First-principles data

α-cristobalite SiO2(101) with 4.9 single silanols per nm², band of the O-H stretch of hydrogen-bonded OH bonded to Si (the 2nd highest in wavenumber of 3 such; one mode per cell) at the reacting site after the step O-H* + Si(nPr)(OMe)3 → O-Si(OMe)3* + C3H8, 1.6 nm² cell
functional: rev-vdW-DF2
remark: not checked against measurements; the product may have lower forms
infrared intensity (per cell, field normal to the surface): 130 km/mol